First-principles data

CaIr₂O₆ in #162; DFT (r2SCAN); compression modulus: 112 GPa